First-principles data

r2SCAN predicts that a Zn atom (bonded to 4 O; 3.30 Å from the defect) at an O vacancy holding two H (charge 0; as two H on metals; the missing O was bonded to 1 Ga and 3 Zn; nearest metals Ga at 1.6 Å, Zn at 2.1 Å, Zn at 2.2 Å, Zn at 3.0 Å and Zn at 3.5 Å) in amorphous Ga-Zn-O with Ga:Zn = 1:5 (remark: not checked against measurements; a learned potential made the glass; includes a lasting rearrangement of the glass; with the core hole its sign may differ) has an initial-state Zn 1s core-level shift (CLS) from the mean Zn binding energy in the defect-free film of -0.07 eV and a Zn 1s binding energy shift in the initial-state approximation, relative to the same atom without the defect of 0.25 eV.
r2SCAN predicts that a Zn atom (bonded to 4 O; 3.37 Å from the defect) at an O vacancy (charge 0; the missing O was bonded to 1 Ga and 3 Zn; nearest metals Zn at 1.4 Å, Ga at 1.7 Å, Zn at 1.9 Å, Zn at 2.4 Å and Zn at 3.4 Å) in amorphous Ga-Zn-O with Ga:Zn = 1:2 (remark: not checked against measurements; a learned potential made the glass; with the core hole its sign may differ) has an initial-state Zn 1s core-level shift (CLS) from the mean Zn binding energy in the defect-free film of -0.04 eV and a Zn 1s binding energy shift in the initial-state approximation, relative to the same atom without the defect of 0.08 eV.